Computed values

The 237Np Mössbauer spectrum of NpSn2F8 (C2/m) was studied in r2SCAN+rVV10, where its Np isomer shift δ (vs. NpAl2) equals -4 mm/s.

Within GW (G0W0@HSE06), AgCuHgGeTe4 (I-4, No. 82) is found to have a spectral weight of the quasiparticle peak at the VBM of 0.72 and a QP renormalization factor Z_CBM of 0.74.

Y2W2C3 (C2/m, No. 12) was studied in r²SCAN, where its DOS(E_F) (with SOC) equals 0.33 per eV per atom and its cohesive energy per atom with spin-orbit coupling (SOC) equals 6.98 eV atom⁻¹.

Within r2SCAN+rVV10, C6H8N2O2S2 (P21/c, No. 14) is found to have an effective mass of electrons of 5.40 m₀.

Mg3PtAl3Ge2 (P-62m, No. 189) was studied in r²SCAN, where its elastic tensor component C11 equals 156 GPa, its elastic tensor component C12 equals 51.5 GPa, its elastic tensor component C13 equals 58.9 GPa, its elastic tensor component C33 equals 151 GPa and its elastic tensor component C44 equals 48.5 GPa.

Na4Sc3MoO8 (R-3m) was studied in HSE06, where its calculated energy band gap equals 3.0 eV.

Within r²SCAN, Y2NiIr3 (R-3m, No. 166) is found to have an ε_2 at 3 eV excluding the intraband (Drude) term of 15 and an ε_2 at 5 eV excluding the intraband (Drude) term of 7.9.

Na2PbPuCl8 (P2/m, No. 10) was studied in r2SCAN+rVV10, where its site-resolved magnetic moment (Pu) equals 3.88 μB.